DFT results

Within PBEsol, SnGe2SiO8 (space group Pmmm) (remark: doubtful: it includes the strain energy of another functional's geometry) is found to have a formation enthalpy of -1.90 eV atom⁻¹.
RbInTe2 (space group I4/mcm) was studied in PBE (remark: doubtful: it includes the strain energy of another functional's geometry), where its formation enthalpy equals -0.71 eV atom⁻¹.
Within PET-OMat-S (machine-learned potential), LaNbC2 (space group R-3m) is found to have a formation enthalpy of -0.15 eV atom⁻¹.
CrCoB2 (space group Pmn21) was studied in SevenNet-l3i5 (machine-learned potential), where its formation enthalpy equals -0.46 eV atom⁻¹.
Si2GeC (space group P-4m2) was studied in PBE, where its formation enthalpy equals 0.32 eV atom⁻¹.
YAl5N6 (space group P2/m) was studied in LAK (remark: doubtful: it includes the strain energy of another functional's geometry), where its formation enthalpy equals -1.24 eV atom⁻¹.
CoCu2 (space group I4/mmm) was studied in PET-OMat-S (machine-learned potential), where its formation enthalpy equals 0.12 eV atom⁻¹.
Ga4Sb3N (space group P-43m) was studied in PBEsol, where its formation enthalpy equals 0.04 eV atom⁻¹.
LaLuAl2O6 (space group P4/nbm) was studied in PBEsol, where its formation enthalpy equals -3.33 eV atom⁻¹.
Within r2SCAN, CaAl2Si2-type BaMg2As2 (space group P-3m1) is found to have a formation enthalpy of -1.14 eV atom⁻¹.
Mg2Zn3O5 (space group R3m) was studied in r2SCAN (remark: doubtful: it includes the strain energy of another functional's geometry), where its formation enthalpy equals -2.11 eV atom⁻¹.
Within LAK, GeSi7 (space group Amm2) (remark: doubtful: it includes the strain energy of another functional's geometry) is found to have a formation enthalpy of 0.01 eV atom⁻¹.
Within PBE+D3, InGaAl2O6 (space group Cm) (remark: doubtful: it includes the strain energy of another functional's geometry) is found to have a formation enthalpy of -2.31 eV atom⁻¹.
Within LDA, ScCa2BiO6 (space group P4/mmm) is found to have a formation enthalpy of -2.60 eV atom⁻¹.
KSrVO3 (space group Cmce) was studied in PBE+U, where its formation enthalpy equals -2.48 eV atom⁻¹.
Within PBEsol, PdNiSn2 (space group P21/m) is found to have a formation enthalpy of -0.41 eV atom⁻¹.
Within r2SCAN, Mn2CoPt (space group P4/mmm) is found to have a formation enthalpy of -0.46 eV atom⁻¹.
Within PBE, Os2Fe3C (space group P41212) is found to have a formation enthalpy of 0.24 eV atom⁻¹.
Within PET-MAD-S 1.6 (machine-learned potential), PtPdBr8 (space group Imm2) is found to have a formation enthalpy of -0.38 eV atom⁻¹.
Within MACE-MPA-0 (machine-learned potential), Pb2TeSe5 (space group C2/c) is found to have a formation enthalpy of -0.18 eV atom⁻¹.
Mn3Ge (space group Pm-3m) was studied in RPBE, where its formation enthalpy equals -0.03 eV atom⁻¹.
Within PET-OMAD-S (machine-learned potential), Ag9InBi2 (space group P-6m2) is found to have a formation enthalpy of 0.14 eV atom⁻¹.
Hf4CN2 (space group Cmme) was studied in PW91 (remark: doubtful: it includes the strain energy of another functional's geometry), where its formation enthalpy equals -1.28 eV atom⁻¹.
Within PET-OMat-S (machine-learned potential), PbGeS2 (space group Pmc21) (remark: doubtful: it includes the strain energy of another functional's geometry) is found to have a formation enthalpy of -0.39 eV atom⁻¹.